ordered Ge0.5Si0.5O2 [C2, #5], at 4 gigapascals; DFT-PBEsol (remark: doubtful); reciprocal of the direction-averaged inverse hole effective mass: 2.880 m_0
rhombohedral KNbO3 [R3m, #160], under uniaxial strain of +1% in the [11-20] direction; DFT-r2SCAN (remark: doubtful); reciprocal of the direction-averaged inverse hole effective mass: 1.615 m_0
ZrSi4C5 [I-4, #82]; GFN1-xTB (tight binding) (remark: doubtful); reciprocal of the direction-averaged inverse hole effective mass: 4.514 m_0
cubic BaCl2 [Fm-3m, #225], under uniaxial strain of -0.75% in the [001] direction; DFT (LDA); reciprocal of the direction-averaged inverse hole effective mass: 1.032 m_0; energy relative to the unstrained structure: 0.271 meV per atom; uniaxial stress (+ tensile, − compressive): -0.349 GPa
Cd3Mg4O7 [Imm2], +1% uniaxial strain along [010], other dimensions held; DFT (LDA); reciprocal of the direction-averaged inverse hole effective mass: 1.317 m_0; energy relative to the unstrained structure: 0.774 meV per atom; uniaxial stress (+ tensile, − compressive): 1.837 GPa
BaMgTe2O7 [Ama2, #40], +3% [100] uniaxial strain, lateral dimensions fixed; DFT-PBEsol (remark: doubtful); reciprocal of the direction-averaged inverse hole effective mass: 2.034 m_0
Mg4ZrGeO8 [C2/m]; DFT-PBE (remark: doubtful); reciprocal of the direction-averaged inverse hole effective mass: 2.317 m_0
CrO3 [Ama2], -3.6% biaxial strain in the (001) plane, other dimensions held; PBE+D3(BJ) (remark: doubtful); reciprocal of the direction-averaged inverse hole effective mass: 2.363 m_0
β-Zn2V2O7 [C2/m], -2.4% uniaxial strain along [100]; DFT-PBEsol (remark: doubtful); reciprocal of the direction-averaged inverse hole effective mass: 2.735 m_0
ordered Ge0.1Si0.9 [I-4m2, #119], under uniaxial strain of -1.6% in the [100] direction; DFT-PBE; reciprocal of the direction-averaged inverse hole effective mass: 0.209 m_0
lithium lead oxide Li2PbO3 [Cmc21, #36]; DFT (LDA); reciprocal of the direction-averaged inverse hole effective mass: 1.564 m_0
potassium copper niobium selenide KCu2NbSe4 [Ama2, #40], (001) biaxial strain, ε = -0.8%; DFT-PBE (remark: doubtful); reciprocal of the direction-averaged inverse hole effective mass: 1.071 m_0
ordered Ga0.5Al0.5Sb [Cm, #8], [100]–[010] shear strain: +4.5%; DFT-PBE; reciprocal of the direction-averaged inverse hole effective mass: 0.072 m_0; energy relative to the unstrained structure: 4.502 meV per atom; shearing stress: 1.067 GPa
ordered Sc0.5In0.5N [R-3m, #166]; DFT-PBEsol; reciprocal of the direction-averaged inverse hole effective mass: 0.410 m_0
LaYTaNbO8 [P2, #3]; MS2; reciprocal of the direction-averaged inverse hole effective mass: 1.893 m_0
Pb3Sn2S2Se3 [R3m, #160]; DFT-PBE; reciprocal of the direction-averaged inverse hole effective mass: 0.160 m_0; shear modulus (VRH average): 15.03 GPa; Young's modulus (Voigt–Reuss–Hill average): 39.61 GPa; Hill-averaged Poisson ratio: 0.318; polycrystalline longitudinal sound velocity: 2.875 km s⁻¹
ScGe2SbTe5 [P3m1, #156]; GLLB-SC; reciprocal of the direction-averaged inverse hole effective mass: 0.126 m_0
lithium calcium phosphide LiCaP [P-62m, #189], (0001) biaxial strain, ε = -1%; DFT-PBEsol; reciprocal of the direction-averaged inverse hole effective mass: 0.312 m_0; energy relative to the unstrained structure: 1.454 meV per atom; average of the two in-plane principal stresses (tension taken as positive): -1.108 GPa
magnesium tin oxide MgSnO2 [P4mm, #99]; DFT (LDA); reciprocal of the direction-averaged inverse hole effective mass: 0.867 m_0
ordered Sn0.5Si0.5O2 [P-6m2, #187]; DFT-PBEsol (remark: doubtful); reciprocal of the direction-averaged inverse hole effective mass: 4.950 m_0
ordered Ga0.75Al0.25N [Pm, #6]; DFT-PBE; reciprocal of the direction-averaged inverse hole effective mass: 0.565 m_0
lanthanum lutetium aluminum oxide LaLuAl2O6 [Imm2, #44], (100) biaxial strain, ε = -1.5%; DFT-PBEsol (remark: doubtful); reciprocal of the direction-averaged inverse hole effective mass: 1.764 m_0
lithium silver fluoride LiAgF4 [P21/c, #14], at 5 gigapascals; PBE+D3 (remark: doubtful); reciprocal of the direction-averaged inverse hole effective mass: 5.430 m_0
ordered Na0.5Li0.5Ta0.5Nb0.5O3 [C2, #5]; DFT (LDA); reciprocal of the direction-averaged inverse hole effective mass: 1.978 m_0